amorphous CaMgSi2O6, reaction Si-O + HF → Si-F + H-O of one molecule with one Si-O bond, at one 1.91 Å bond picked for a low product, with the attacked Si bonded to 5 O, and the leaving O to 2 Si and 1 Mg at angles of 93° and 138° to the bond; r2SCAN on r2SCAN+rVV10 geometries (remark: the same calculation in r2SCAN+rVV10 missed its lab check on reaction energies; a learned potential made the glass; other bonds change too; the search is unsure in glasses with a metal; the molecule splits at another bond first); reaction energy (from the free gas and the empty glass, negative if favourable): -1.26 eV
a-In-Ga-O (cation ratio In:Ga = 1:2), O atom (bonded to 1 In and 2 Ga; 3.56 Å from the defect) at an O vacancy (charge 0; the missing O was bonded to 1 In and 2 Ga; nearest metals Ga at 1.2 Å, In at 2.2 Å, Ga at 2.6 Å, Ga at 2.8 Å and Ga at 3.5 Å); LAK on r2SCAN geometries (remark: such values missed their lab check; a learned potential made the glass; the sign means little, as η is near 1); quadrupole coupling C_Q of ¹⁷O: 2.15 MHz